{"compound": "tetragonal CeCr2CSi2", "space_group": "P4/mmm", "system": "neutral Si on the C site (Si(C)), 24-atom supercell, referenced to the pure elements", "method": "DFT (PBEsol)", "defect formation energy [eV]": 1.74}